DFT results

formula & symmetry & case & functional & remark & result \\
\hline
wurtzite aluminium nitride & P6$_{3}$mc & Al-site Sn & r²SCAN with HSE06 band edges & the host's gap may be too narrow; this method missed its lab check & (+/-) level relative to the valence band maximum 4.56 eV; (+/-) level's depth below the conduction band minimum 1.04 eV \\
gaseous In(OSiH3) & - & name: (siloxo)indium & PBE0-D3(BJ)//ωB97X-D3(BJ) & not checked against measurements & ionization energy without geometry relaxation 9.56 eV; adiabatic ionization energy 9.13 eV; vertical electron affinity (VEA) 0.29 eV; adiabatic EA 0.41 eV; anion VDE 0.55 eV \\
orthorhombic Hf0.5Zr0.5O2 between TiN(111) electrodes with 5.6 more O per nm² & - & O vacancy (1.3 Å outside the electrode's outer plane that the polarization points away from; nearest its centre are Ti at 2.1 Å, Ti at 2.1 Å and Zr at 2.2 Å) in a stack & PBEsol on r²SCAN geometries & atoms' shifts narrowly missed their lab check; one small model of the interface; the oxide has a head-to-head domain wall & defect-induced N 1s BE shift without final-state effects (mean of 2 atoms 3.0 Å from the defect center) -0.06 eV; initial-state contribution to the defect-induced O 1s binding-energy shift of an atom 3.1 Å from the defect's center 0.04 eV; initial-state contribution to the defect-induced O 1s binding-energy shift of an atom 3.2 Å from the defect's center 0.04 eV; defect-induced Zr 3d core-level binding energy shift (initial-state approximation, single atom at 3.2 Å from the defect centre, lower-valued of 2 groups there) -0.12 eV; defect-induced ΔE$_{B}$(Zr 3d) (initial state, one atom 3.2 Å from the defect center, higher of 2 distinct values there) -0.05 eV \\
Ru–La pair (neutral atoms, isolated) & - & lowest state identified, spin-unrestricted SCF & scalar-relativistic r²SCAN & - & twice the total spin projection (2S_z) at 0.35 Å 1; twice the total spin projection (2S_z) at 0.4 Å 1; twice the total spin projection (2S_z) at 0.45 Å 1; twice the total spin projection (2S_z) at 0.5 Å 1; twice the total spin projection (2S_z) at 0.6 Å 5; twice the total spin projection (2S_z) at 0.8 Å 3 \\
polar orthorhombic (Pca21) HfO2 with In on 3.12% of the cation sites and Nb on 3.12% of the cation sites & - & stress-free, one quasi-random Hf30InNbO64 cell, single domain, axis 1 the long one and 3 along the polarization as counted from fluorite & r²SCAN+rVV10 & not checked against measurements & e$_{33}$ -1.40 C/m²; e$_{31}$ -1.73 C/m²; e$_{32}$ -1.48 C/m²; e$_{15}$ -0.25 C/m²; e$_{24}$ 0.65 C/m² \\
dissociative attachment process e + BBr$_{2}$I → Br⁻ + BBrI in the gas phase & - & - & r²SCAN-D4//ωB97X-D3(BJ) & not checked against measurements & thermodynamic energy threshold E$_{thr}$ at 0 K 0.76 eV \\
zinc-blende-type Al$_{0.67}$Sc$_{0.33}$N alloyed with Hf, with cation-site fractions of 18.8% Hf and 6.25% compensating vacancies & - & zero stress, one Al$_{20}$Sc$_{16}$Hf$_{9}$N$_{48}$ special quasirandom structure (SQS) & PBEsol & not checked against measurements & a lattice parameter 4.653 Å \\
otherwise H-covered Si0.5Ge0.5(001)-2×1 & - & reaction SiHCl3(g) → SiHCl2* + Cl* (dissociative adsorption) at the two atoms of one dimer (bare Si and bare Si), 2.46 nm² cell & transition-state theory on rev-vdW-DF2//r²SCAN+rVV10 & r2SCAN+rVV10 missed its lab check on barriers; one random arrangement of the alloy & log10 k$_{ads}$→TS (k in s⁻¹) at 800 °C 10.5; log10 k$_{ads}$→TS (k in s⁻¹) at 1000 °C 10.7 \\
the reaction chain-C6* → CCCC* + C2* on Mo(110) & - & chain-C6: a chain of bare carbon atoms & rev-vdW-DF2 & this method missed its lab check & transition-state energy relative to the adsorbed reactant 0.64 eV \\
amorphous Ga2O3 & - & O atom (bonded to 3 Ga at 1.88 to 2.02 Å), defect-free, quenched sample 1 & r2SCAN & such values missed their lab check; a learned potential made the glass & ¹⁷O QCC (C_Q) 4.54 MHz; η (EFG) 0.63 \\
gas-phase ion-pair formation e⁻ + B(CH2Ph)Cl2 → B(CH2Ph)Cl⁺ (rearranged) + Cl⁻ + e⁻ & - & - & r²SCAN-D4//ωB97X-D3(BJ) & not checked against measurements & thermodynamic energy threshold E$_{thr}$ at 0 K 7.75 eV \\
V–Ga pair (neutral atoms, isolated) & - & collision: head-on, energy: CM frame, electronic state: lowest found & scalar-relativistic LDA & not checked against measurements & closest-approach distance at 1 eV 1.787 Å; closest-approach distance at 3 eV 1.682 Å; closest-approach distance at 10 eV 1.476 Å; closest-approach distance at 30 eV 1.240 Å; closest-approach distance at 100 eV 0.981 Å; closest-approach distance at 300 eV 0.743 Å \\
Ir(111) surface with a 1/4 ML (2×2) oxygen overlayer in fcc hollow sites & - & O atom (bonded to C; O-C 1.20 Å) of intact adsorbed CoCp(CO)2, coverage 0.98 × 10¹⁴ cm⁻² & r²SCAN ΔSCF on r²SCAN+rVV10 geometries & not checked against measurements; partly dissociated, with a bond stretched by over 18%; at best metastable, as a reacted form is lower; a bond of the surface opens & core-level O 1s binding-energy shift (relative to O bonded to C in gaseous CoCp(CO)2, after adding the adsorbate-free surface's work function) -3.46 eV; initial-state part of the O 1s shift (relative to O bonded to C in gaseous CoCp(CO)2, after adding the adsorbate-free surface's work function) -1.02 eV; final-state (screening) part of the O 1s shift (relative to O bonded to C in gaseous CoCp(CO)2, after adding the adsorbate-free surface's work function) -2.44 eV \\
interstitial O near the interface of amorphous Al2O3 on amorphous InGaZnO4 & - & 1.5 Å into the amorphous InGaZnO4 from interface 1, bonded to 1 O at charge +2, bonded to 1 Al + 1 Ga at charge -2 & HSE06 & one site in one model & net spin moment, q = 0 0.00 μ_B; shortest interatomic distance from the O atom to a bonded neighbor, O, charge state 0 1.445 Å; IAO charge on the oxygen atom (q = 0) -0.45 e \\
the reaction Ru(dmbd)(CO)3* → Ru(CO)3* + dmbd* on Ru(0001) & - & dmbd: 2,3-dimethylbutadiene & r²SCAN+rVV10//rev-vdW-DF2 & the same calculation in rev-vdW-DF2 missed its lab check; a ligand is bound by another atom than usual; the path may rise further; only an estimate, as no saddle converged & transition-state energy relative to the adsorbed reactant 1.33 eV \\
(101) face of alpha-cristobalite SiO$_{2}$ carrying 4.9 hydroxyls per square nanometre as single silanols & - & C atom (in C6H17N2OZr; bonded to 2 H, N and C; one of 2 alike) of the adsorbed product of the step O-Zr(NEtMe)3* + H2O → O-Zr(NEtMe)2(OH)* + HNEtMe (earlier: Zr(NEtMe)4 binds at O-H and loses NEtMe as HNEtMe), coverage 0.61 × 10¹⁴ cm⁻² & r²SCAN+rVV10 & the product may have lower forms & C–H bond length 1.10 Å; C–N bond length 1.46 Å; bond distance R(C–C) 1.53 Å; Δz above the uppermost heavy atom of the adsorbate-free surface 2.1 Å \\
m-phase HfO$_{2}$ (P21/c) containing yttrium at 3.12% and tantalum at 3.12% of all cations & - & zero stress, one Hf$_{30}$YTaO$_{64}$ special quasirandom structure (SQS) & r²SCAN+rVV10 & - & mean Bader charge on Y atoms 2.24 e; mean Bader charge on Hf atoms 2.72 e; mean Bader charge on Ta atoms 3.04 e; mean Bader charge on O atoms -1.36 e \\
surface dissociation step CH$_{3}$NCH* + * → CH$_{3}$NC* + H* on Al/Ir-terminated IrAl(110) & - & - & harmonic transition-state theory on optB88-vdW//rev-vdW-DF2 & the same calculation in rev-vdW-DF2 missed its lab check on barriers & log10 k$_{fwd}$ (s⁻¹) at 200 °C 2.4; log10 k$_{fwd}$ (s⁻¹) at 300 °C 4.3; log10 k$_{fwd}$ (s⁻¹) at 400 °C 5.7; log10 of the backward rate constant in site⁻¹ s⁻¹ at 300 °C and unit coverages -1.1 \\
corundum (aluminum(III) oxide) & - & pair made of Al-site Ge and a H interstitial, charge -1, spin 1/2, about C3 symmetry, nucleus: H with 1 Ge at 1.48 Å and 1 Al at 1.84 Å, part of the defect, 1.48 Å from the atom with the most spin & HSE06 & - & A$_{iso}$(¹H) 139 MHz; axial component b of the ¹H hyperfine tensor (with A∥ = a + 2b) 2.70 MHz; site spin magnetisation (Voronoi-cell integration) 0.060 electrons; site-projected net spin of s character (PAW sphere) 0.035 electrons \\
reaction AlH2(Cp)* → AlH2* + (Cp)* on Al/Co-terminated CoAl(110) & - & - & r²SCAN+rVV10//rev-vdW-DF2 & this method puts whole depositions too far uphill; the slab's lower magnetic state isn't used & ΔE$_{rxn}$ (species adsorbed separately) 0.36 eV \\
aqueous species HfCl(OH)$_{5}$²⁻ & - & octahedral, S = 0 & ωB97M-V/SMD//B3LYP-D4 with no outer waters & - & IAO charge on Hf 1.57 e; IAO charge on the Cl ligand -0.69 e; ⟨q$_{IAO}$⟩ of the OH ligands -0.58 e; IAO charge on the most positive H 0.381 e \\
WCl$_{2}$Br⁺ formation from gas-phase WCl$_{3}$Br (e⁻ + WCl$_{3}$Br → WCl$_{2}$Br⁺ + Cl + 2e⁻) & - & - & r²SCAN-D4//ωB97X-D3(BJ) & not checked against measurements; a ground state's spin is unsure & thermodynamic energy threshold E$_{thr}$ at 0 K 12.01 eV \\
pristine rhenium (0001) surface & - & recoil ejection of Re from the surface, one recoil event of 11.34 eV, momentum normal to the surface and toward the vacuum, outermost Re held to the surface by 9 Re–Re bonds, 0.79 nm² cell at 0 K & r²SCAN molecular dynamics & - & backward pull on the Re atom 15.95 fs into the trajectory 3.76 eV/Å; backward pull on the Re atom 33.37 fs into the trajectory 3.51 eV/Å; backward pull on the Re atom 49.44 fs into the trajectory 3.83 eV/Å; backward pull on the Re atom 71.63 fs into the trajectory 3.26 eV/Å; backward pull on the Re atom 98.39 fs into the trajectory 2.63 eV/Å; backward pull on the Re atom 125.72 fs into the trajectory 2.02 eV/Å \\
InGaZnO$_{4}$ (amorphous, low density, 5.24 g/cm³) & - & In atom (neighbours O at 2.09, 2.12, 2.12, 2.29 and 2.34 Å; nearest metal Zn at 3.10 Å; 2.35 Å from the defect) at an O vacancy (charge +1; the missing O was bonded to 2 In, 1 Ga and 1 Zn; nearest metals Ga at 1.8 Å, Zn at 2.3 Å, In at 2.4 Å, In at 3.1 Å and Ga at 3.7 Å) & LAK on r²SCAN geometries & not checked against measurements; a learned potential made the glass; the isotropic part lacks core polarization; this form is never the stable one in HSE06 & ¹¹⁵In isotropic hyperfine coupling constant 160 MHz; principal hyperfine parameter A$_{ii}$ of ¹¹⁵In (smallest in magnitude) 154 MHz; intermediate-magnitude principal value of the ¹¹⁵In hyperfine tensor 158 MHz; A$_{max}$(¹¹⁵In) (hyperfine principal value of largest magnitude) 168 MHz \\
amorphous mixed oxide of indium, gallium and zinc in the atomic proportions 5:1:3 & - & nearest metal to an H on metal at an O vacancy holding one H (charge +1) & HSE06 on r²SCAN geometries & such values missed their lab check, which had only other elements; a learned potential made the glass; some sites aren't minima in HSE06; some sites include a lasting rearrangement of the glass & ¹¹⁵In NMR quadrupolar coupling magnitude abs(C_Q), averaged over 6 In sites 249 MHz; minimum magnitude of the ¹¹⁵In quadrupolar coupling constant C_Q over 6 In sites 173 MHz; maximum magnitude of the ¹¹⁵In quadrupolar coupling constant C_Q over 6 In sites 295 MHz; standard deviation (1σ) of the magnitude of the ¹¹⁵In quadrupolar coupling constant C_Q over 6 In sites 48 MHz; size of the quadrupole coupling C_Q of ¹¹⁵In (mean over the 3 sites where it's bonded to 4 O and 1 H) 249 MHz; size of the quadrupole coupling C_Q of ¹¹⁵In (mean over the 3 sites where it's bonded to 5 O and 1 H) 249 MHz \\
O-site N in amorphous In-Zn mixed oxide ([In]:[Zn] = 1:1) & - & - & r2SCAN & a learned potential made the glass; not checked against measurements, and a related check on crystals missed; a single hole may be bound too weakly & std. dev. of the charge-state transition level ε(+1/0) over sites 0.35 eV; std. dev. of the charge-state transition level ε(0/-1) over sites 0.24 eV; SD over sites of the (+1/0) CTL above the VBM 0.39 eV; SD over sites of the (0/-1) CTL above the VBM 0.27 eV \\
Ca-substituted polar orthorhombic ZrO$_{2}$ with Ca on 3.12% of cation sites and 1.56% of the O sites vacant to compensate it & - & film orientation (001), biaxial strain +3%, alloy model: one Zr$_{31}$CaO$_{63}$ SQS, domain state: single, tensor axes: 1 = long axis, 3 = P direction from the fluorite reference & LDA & not checked against measurements & e$_{33}$ -2.43 C/m²; e$_{31}$ -2.73 C/m²; e$_{32}$ -2.16 C/m²; e$_{15}$ -0.56 C/m²; e$_{24}$ 0.49 C/m² \\
the gas-phase dissociative electron attachment e⁻ + Ru(Me-amd)2(CO) → Ru(Me-amd)(CO)⁻ + Me-amd & - & Me-amd: N,N'-dimethylacetamidinato & B2GP-PLYP-D3(BJ)//ωB97X-D3(BJ) & not checked against measurements & thermodynamic energy threshold E$_{thr}$ at 0 K 2.68 eV \\
Ru(OH)* + H* → Ru* + H$_{2}$O* on the aluminum-terminated (100) surface of RuAl & - & - & optB88-vdW//rev-vdW-DF2 & the same calculation in rev-vdW-DF2 missed its lab check; a lower path, on which other bonds change too, may exist & activation energy relative to the separately adsorbed reactants 1.32 eV \\
a-InZnO (In:Zn = 1:5) & - & O atom (bonded to 1 In and 3 Zn; 2.47 Å from the defect) at interstitial H (charge +1; as a hydroxyl; nearest metals Zn at 2.4 Å, Zn at 2.4 Å, Zn at 2.6 Å, Zn at 2.7 Å and Zn at 2.7 Å) & r2SCAN & such values missed their lab check; a learned potential made the glass & ¹⁷O QCC (C_Q) 2.98 MHz; η (EFG) 0.78 \\
BN & F-43m & Si migration by the vacancy mechanism, path: the lowest for long-range travel, on B's site, paired with a vacancy of B, charge -2 & r2SCAN & not checked against measurements & diffusion barrier at -1.5% volume change under isotropic (hydrostatic) strain 3.856 eV; diffusion barrier at +1.5% volume change under isotropic (hydrostatic) strain 3.789 eV; activation energy for migration in the most favorable orientation, (001) biaxial strain of -2% 3.633 eV; activation energy for migration in the most favorable orientation, (001) biaxial strain of +2% 3.579 eV; minimum hopping barrier among orientations at ε = -1% under uniaxial stress σ ∥ [110] 3.806 eV; minimum hopping barrier among orientations at ε = +1% under uniaxial stress σ ∥ [110] 3.782 eV \\
gas-phase reaction MoEt4 → MoHEt3 + C2H4 & - & - & ωB97M(2)//PBE0-D3(BJ) & not checked against measurements; the saddle lies below the separated products & one-step activation enthalpy at 298 K 121.1 kJ/mol \\